Computed values

GaAl<sub>3</sub>O<sub>6</sub> (Cm, monoclinic) by AM05 -> alloy formation enthalpy from the C2/m parent compounds Ga<sub>2</sub>O<sub>3</sub> and Al<sub>2</sub>O<sub>3</sub> 19.64 meV/atom
Ga<sub>3</sub>AlO<sub>6</sub> (Cm, monoclinic) by GGA-PBEsol -> alloy formation enthalpy from the C2/m parent compounds Ga<sub>2</sub>O<sub>3</sub> and Al<sub>2</sub>O<sub>3</sub> -3.955 meV/atom